First-principles data

We ran r²SCAN+rVV10 on KAuTe (P63/mmc) and found that its net spin moment is 0.00 μB per atom.